Crystal, Space group, Method, Remark, Energy relative to the composition-weighted average of CdPbO2 and MgPbO2 in their P4mm forms [meV/atom]
magnesium cadmium lead oxide MgCdPb2O4, I4mm, r2SCAN+rVV10, doubtful: the cell and its end members may not have kept one structure, 40.26